First-principles data

## Os2SiB2 in Cmmm, no. 65
DFT (r2SCAN) results
formation energy: 0.21 eV per atom

## PdPt2Cl6 in P21/c, no. 14
r2SCAN+rVV10 results
formation energy: -0.63 eV per atom

## Li4Sr3V2N6 in C2/m, no. 12
r2SCAN+rVV10 results
formation energy: -1.04 eV per atom

## LaAs2 in P21/c
DFT (r2SCAN) results
formation energy: -1.24 eV per atom

## MgBe2N2 in P-3m1
r2SCANh results
formation energy: -1.23 eV per atom

## ScNiBe2 in Cmcm, no. 63
DFT (PBE) results
formation energy: -0.26 eV per atom

## Hf2ZnSn2 in Immm, no. 71
DFT (r2SCAN) results
formation energy: -0.17 eV per atom

## Ce2Mn2Zn15 in R-3m, no. 166
DFT (r2SCAN) results
formation energy: -0.25 eV per atom